DD-PBE0 on HSE06 geometries predicts that Sr incorporated on the Ga sublattice (SrGa) in beta-Ga$_2$O$_3$ (space group C2/m) (charge +2, spin 3/2, on the Ga site with 6 O at a mean 2.00 Å, about Cs symmetry, nucleus: Ga with 4 O at 1.81 to 1.87 Å, 3.89 Å from the atom with the most spin, mean of 2 alike) (remark: a lower, rearranged state exists; a state with opposed spins is lower; the ground state is unsure; the sign means little, as η is near 1) has a quadrupole coupling eQVzz/h of ⁶⁹Ga of -31.2 MHz.

r²SCAN on HSE06 geometries predicts that a Ga vacancy adjacent to Mn incorporated on the Ga sublattice (VGa–MnGa) in wurtzite GaN (space group P6$_3$mc) (charge 0, spin 5/2, about Cs symmetry, nucleus: Ga with 4 N at 1.93 to 1.95 Å, 3.21 Å from the atom with the most spin, mean of 2 alike) (remark: may be spin-contaminated) has a quadrupole coupling eQVzz/h of ⁶⁹Ga of 3.22 MHz and a net spin on the atom (in its Voronoi cell) of 0.013 electrons.